DFT results

compound	space group	case	method	Λ_median of heat-carrying phonons [nm]	median group velocity of heat-carrying phonons [km/s]	τ_median of heat-conducting phonons [ps]
TaPt2	Cmcm, #63	for T = 300 K	DFT (r2SCAN)	10	2.0	4.3